r2SCAN+rVV10 predicts that a surface O atom (bonded to H and Si; accepting an H bond from O, donating an H bond to O; level with the surface's top heavy atom; one of 5 alike) of α-quartz SiO2(10-10) with 7.6 vicinal silanols per nm² has a d_O-H of 0.98 angstrom, a d_O-Si of 1.61 angstrom, a H···A hydrogen-bond length (accepted from O) of 2.21 angstrom and a H···O distance as donor D in D–H···O of 1.74 angstrom.
r2SCAN+rVV10 predicts that a surface O atom (bonded to H and Hf, and to Hf of the adsorbate; level with the adsorbate-free surface's top heavy atom) beside intact adsorbed Hf(NEtMe)4 on hydroxylated (-111) surface of monoclinic HfO2 with 2.3 terminal and 2.3 bridging OH groups per nm² (coverage 0.76 × 10¹⁴ cm⁻²) has a d_O-H of 0.96 angstrom, a d_O-Hf of 2.12 angstrom and an O(surface)-Hf(adsorbate) bond distance of 2.15 angstrom.
r2SCAN+rVV10 gives a surface O atom (bonded to H and 2 Al, and to Hf of the adsorbate; donating 2 H bonds to O; level with the adsorbate-free surface's top heavy atom; one of 3 alike) beside intact adsorbed Hf(OMe)4 on hydroxylated α-Al2O3(0001), with 15.3 bridging OH per nm² (coverage 0.73 per nm²) a d_O-H of 0.98 angstrom, a smallest bonded O–Al distance of 1.85 angstrom, a longest O–Al bond length of 1.99 angstrom, an O(surface)-Hf(adsorbate) bond distance of 2.38 angstrom and a shortest H···acceptor distance for H-bonds donated to O of 2.05 angstrom.